Simulation summary

NdNaO2 in #141; r2SCAN; root-mean-square displacement of sodium along the c axis at 298 K 0.220 Å; root-mean-square displacement of sodium perpendicular to the c axis at 298 K 0.092 Å; root-mean-square displacement of neodymium along the c axis at 298 K 0.074 Å; root-mean-square displacement of neodymium perpendicular to the c axis at 298 K 0.070 Å; root-mean-square displacement of oxygen along the c axis at 298 K 0.097 Å; root-mean-square displacement of oxygen perpendicular to the c axis at 298 K 0.084 Å
titanium oxydifluoride (TiOF2) in #20; r2SCAN and r2SCAN+rVV10 (remark: signs depend on the cell's orientation); lattice-mediated part of the Pockels coefficient r52 0.86 pm/V; lattice-mediated part of the Pockels coefficient r41 -0.45 pm/V; lattice-mediated part of the Pockels coefficient r63 -0.46 pm/V